Computed values

## TiWO4 [P21, monoclinic]
DFT-r2SCAN results
magnetization M: 0.00 μ_B/atom

## Zn3BN3 [P31c, trigonal]
DFT-r2SCAN results
V/N: 12.5 Å³ per atom

## PtSi2O6 [C2, monoclinic]
DFT-r2SCAN results
V/N: 12.4 Å³ per atom

## Sc2Ga3N5 [Pmn21]
DFT-r2SCAN results
enthalpy of formation: -1.04 eV/atom

## BeAlO(PO4) [Pnma, orthorhombic]
DFT-HSE06 results
magnetization M: 0.00 μ_B/atom

## CsK4BaMg8Ga8(NO)F48·2H2O [P1, triclinic]
DFT-HSE06 results
calculated smallest direct band-gap energy E_g,dir: 3.36 eV
calculated electronic band gap E_g with SOC included: 3.36 eV

## CmSI [R-3m, rhombohedral]
DFT-HSE06 results
calculated electronic band gap: 3.38 eV

## FeBeSi [Pnma]
DFT-r2SCAN results
mass density: 5.36 g cm⁻³
E_compound − E_competing phases: 28 meV per atom
E_coh: 4.62 eV/atom
experimental value: FeBeSi (Γ): density = 5.13 g/cm³

## Ti3MnC4 [Cmmm], double counting: fixed, bands: pbesol, kelvin: 600
PBEsol+DMFT at 600 K with a fixed double counting results
magnetic-ion contribution to the states at the poorer edge of the DMFT gap (0 if there is no gap or a wide band sets it): 0.00 %

## Cu2VO3 [P21]
r²SCAN+U results
remark: the magnetic order is undecided
magnetization M: 0.17 μ_B/atom

## Ta3Te5 [P21/m, monoclinic]
r²SCAN+rVV10 results
enthalpy of formation: -0.39 eV/atom

## NaAgSiF6 [Pnma, orthorhombic]
DFT-r2SCAN results
enthalpy of formation: -2.89 eV/atom